First-principles data

near-surface diffusion of atomic F into the Rh(110) slab, 1.6 F atoms/nm², from its most stable site up to 2.15 Å deep to that 2.15 to 4.3 Å deep; rev-vdW-DF2 + harmonic transition-state theory (remark: not checked against measurements; a host atom moved far off its site); decimal logarithm of the rate constant k in reciprocal seconds at 200 °C -2.0; decimal logarithm of the rate constant k in reciprocal seconds at 300 °C 0.5; decimal logarithm of the rate constant k in reciprocal seconds at 400 °C 2.2
subsurface C migration toward the (111) surface of Mo, 1.9 C atoms/nm², from its most stable site 2.15 to 4.3 Å deep to that up to 2.15 Å deep; rev-vdW-DF2 + harmonic transition-state theory (remark: this method missed its lab check); decimal logarithm of the rate constant k in reciprocal seconds at 200 °C -4.1; decimal logarithm of the rate constant k in reciprocal seconds at 300 °C -1.1; decimal logarithm of the rate constant k in reciprocal seconds at 400 °C 1.0
amorphous Hf2Si2O5N2, reaction Hf-O + H2 → Hf-H + H-O of one molecule with one Hf-O bond, at one 2.11 Å bond picked as typical, with the attacked Hf bonded to 4 O and 2 N, and the leaving O to 1 Si and 2 Hf at angles of 97° and 100° to the bond; transition-state theory on r2SCAN+rVV10 (remark: not checked against measurements; a learned potential made the glass; other bonds change too; may be several orders of magnitude too high; the search is unsure in glasses with a metal; includes the molecule's move from another atom, where it may react more easily; no tunnelling or back reaction); log10(k/s⁻¹) at 25 °C, with the molecule already next to the bond -24.5